Calculated properties

When the gas-phase reaction SnMe2(OH)2 → SnMe(OH)2 + Me is calculated with a collision-limit estimate on r²SCAN-D4//PBE0-D3(BJ) (remark: not checked against measurements), the log10 of the upper limit to the high-pressure-limit rate constant (s⁻¹) at 200 °C is -9.6, the log10 of the upper limit to the high-pressure-limit rate constant (s⁻¹) at 300 °C is -4.7 and the log10 of the upper limit to the high-pressure-limit rate constant (s⁻¹) at 400 °C is -1.3.